Ta4N5(100) [I4/m] grown on Cu(111) [Fm-3m], lattice match 3 by r2SCAN+rVV10 => ideal work of separation (W_sep) 2.32 J/m2, minimum interfacial distance 1.93 Å, junction contact potential -1.57 eV
R-3m KYS2(0001) on R-3c Al2O3(0001) by r2SCAN+rVV10 with HSE06 band edges => valence band offset ΔEv (positive if lower in Al2O3) 2.55 eV, conduction band offset ΔEc (positive if lower in Al2O3) -2.39 eV
Ti5Al2C3 MAX phase by r2SCAN => volume 13 Å³ per atom
ZrH2(101) [I4/mmm]/ScAl3C3(0001) [P63/mmc] interface, lattice match 2 by r2SCAN+rVV10 with HSE06 band edges (remark: this method failed a lab check: a barrier's change between two metals on one substrate) => n-type Schottky barrier height 0.678 eV, p-type Schottky barrier height 0.0523 eV
TiGa3(101) [I4/mmm] grown on CuAl2(101) [I4/mcm] by r2SCAN+rVV10 => ideal work of separation (W_sep) 2.66 J/m2, minimum interfacial distance 2.38 Å, junction contact potential -0.232 eV
Xe(111) [Fm-3m] grown on Sb2Te2Se(0001) [R-3m] by r2SCAN+rVV10 => ideal work of separation (W_sep) 0.179 J/m2, minimum interfacial distance 4.43 Å, interface dipole (ID) -0.118 eV
NbPd3(112) [I4/mmm] grown on WC(11-20) [P-6m2] by r2SCAN+rVV10 => ideal work of separation (W_sep) 4.95 J/m2, minimum interfacial distance 2.28 Å, junction contact potential 0.0738 eV
GeS2(001) [P21/c]/Li2O(111) [Fm-3m] junction by r2SCAN+rVV10 with HSE06 band edges => valence band offset ΔEv (positive if lower in Li2O) -1.76 eV, conduction band offset ΔEc (positive if lower in Li2O) -4.97 eV
YB2(11-20) [P6/mmm]/GaN(110) [F-43m] interface by r2SCAN+rVV10 with HSE06 band edges (remark: this method failed a lab check: a barrier's change between two metals on one substrate) => n-type Schottky barrier height 0.490 eV, p-type Schottky barrier height 2.51 eV
In0.125Ga0.875Sb/Al0.9375Ga0.0625Sb on InAs(001) by HSE06 with spin–orbit coupling => conduction band offset ΔEc (positive if lower in In0.125Ga0.875Sb) 0.459 eV, valence band offset ΔEv (positive if lower in Al0.9375Ga0.0625Sb) 0.460 eV, computed bandgap of In0.125Ga0.875Sb 0.468 eV, computed bandgap of Al0.9375Ga0.0625Sb 1.39 eV
P-6m2 MoC(10-11) on R3m MoS2(0001) by r2SCAN+rVV10 (remark: this method failed a lab check: work of separation) => ideal work of separation (W_sep) 1.38 J/m2
I4/mcm Hf2Si(001) on Pm-3m MgAg(100) by r2SCAN+rVV10 => ideal work of separation (W_sep) 3.20 J/m2, minimum interfacial distance 2.78 Å, junction contact potential 0.0857 eV
BiO2(111) [C2/c] grown on SnSe2(0001) [P-3m1] by r2SCAN+rVV10 => ideal work of separation (W_sep) 0.404 J/m2, minimum interfacial distance 1.74 Å, interface dipole (ID) 0.993 eV
I4/mmm In(101) on P63/mmc MnBi(10-10), fit 2 by r2SCAN+rVV10 => ideal work of separation (W_sep) 0.969 J/m2, minimum interfacial distance 2.87 Å, junction contact potential -0.437 eV
CaF2(110) [Fm-3m]/LuNiSb(110) [F-43m] junction by r2SCAN+rVV10 with HSE06 band edges => valence band offset ΔEv (positive if lower in LuNiSb) -7.63 eV, conduction band offset ΔEc (positive if lower in LuNiSb) 1.52 eV
TaB2(10-11) [P6/mmm] grown on TiN(100) [Fm-3m] by r2SCAN+rVV10 => ideal work of separation (W_sep) 1.83 J/m2, minimum interfacial distance 2.32 Å, junction contact potential 1.66 eV
Ru(0001) [P63/mmc] grown on Cu2ZnSiS4(010) [Pmn21] by r2SCAN+rVV10 (remark: this method failed a lab check: work of separation) => ideal work of separation (W_sep) 1.62 J/m2
TmNiSb(110) [F-43m]/LaAlO3(10-14) [R-3c] junction by r2SCAN+rVV10 with HSE06 band edges (remark: 4f levels left out) => valence band offset ΔEv (positive if lower in LaAlO3) 4.35 eV, conduction band offset ΔEc (positive if lower in LaAlO3) -0.513 eV
Pd(111) on La2O3(0001) (A-type sesquioxide structure) by r2SCAN+rVV10 (remark: this method failed a lab check: a work of adhesion's change between two substrates) => separation work 1.26 J/m2, work of adhesion (capped at twice the metal surface energy) 1.26 J/m2, Young–Dupré contact angle 110 deg
NaI(110) [Fm-3m] grown on Ag2GeO3(011) [P212121], lattice match 2 by r2SCAN+rVV10 => ideal work of separation (W_sep) 1.05 J/m2, minimum interfacial distance 2.27 Å, interface dipole (ID) -0.143 eV
InxGa1−xAs (x = 0.625)/In0.3125Al0.1875Ga0.5As0.5625P0.4375 interface on In0.375Al0.625As(001) by HSE06 with spin–orbit coupling => conduction band offset ΔEc (positive if lower in In0.625Ga0.375As) 0.584 eV, valence band offset ΔEv (positive if lower in In0.3125Al0.1875Ga0.5As0.5625P0.4375) 0.256 eV, computed bandgap of In0.625Ga0.375As 0.557 eV, computed bandgap of In0.3125Al0.1875Ga0.5As0.5625P0.4375 1.40 eV
TiPtGe(110) [F-43m] grown on TiNiSn(110) [F-43m] by r2SCAN+rVV10 => ideal work of separation (W_sep) 4.64 J/m2, minimum interfacial distance 2.41 Å, interface dipole (ID) 0.0935 eV
SnS2(0001) [P-3m1] grown on InN(11-20) [P63mc], lattice match 3 by r2SCAN+rVV10 => ideal work of separation (W_sep) 0.363 J/m2, minimum interfacial distance 2.82 Å, interface dipole (ID) 0.0228 eV
GeO2(110) [P42/mnm] grown on SrBiO3(10-1) [P21/c] by r2SCAN+rVV10 => ideal work of separation (W_sep) 2.01 J/m2, minimum interfacial distance 1.82 Å, interface dipole (ID) 2.62 eV
Rh in contact with Si(110) by r2SCAN => interfacial energy γ -4.01 J/m2
YPt3(100) [Pm-3m] grown on TiN(100) [Fm-3m] by r2SCAN+rVV10 => ideal work of separation (W_sep) 3.11 J/m2, minimum interfacial distance 2.15 Å, junction contact potential 2.51 eV
In2O3(100) [Ia-3]/CdSe(11-20) [P63mc] junction by r2SCAN+rVV10 with HSE06 band edges => valence band offset ΔEv (positive if lower in CdSe) -1.93 eV, conduction band offset ΔEc (positive if lower in CdSe) -0.785 eV
monolayer antimonene on HfSiS by r2SCAN+rVV10 => unrelaxed work of separation W_sep 0.299 J/m2, interlayer distance 3.13 Å, WF of the contact 4.72 eV, E_vac(with sheet) − E_vac(without sheet) -0.0842 eV
R3m MoS2(0001) on R-3m GeSb2Te4(0001), fit 2 by r2SCAN+rVV10 => ideal work of separation (W_sep) 0.285 J/m2, minimum interfacial distance 3.52 Å, interface dipole (ID) 0.159 eV
Ta(110) [Im-3m] grown on CuBr(110) [F-43m] by r2SCAN+rVV10 (remark: this method failed a lab check: work of separation) => ideal work of separation (W_sep) 2.54 J/m2
R-3m Ba3As2O8(01-15) on Fm-3m BaO(100), fit 2 by r2SCAN+rVV10 with HSE06 band edges => valence band offset ΔEv (positive if lower in BaO) -2.76 eV, conduction band offset ΔEc (positive if lower in BaO) 0.288 eV
ScAl3(111) [Pm-3m]/Cu2CdSnS4(103) [I-42m] interface, lattice match 3 by r2SCAN+rVV10 with HSE06 band edges (remark: this method failed a lab check: a barrier's change between two metals on one substrate) => n-type Schottky barrier height 0.507 eV, p-type Schottky barrier height 0.563 eV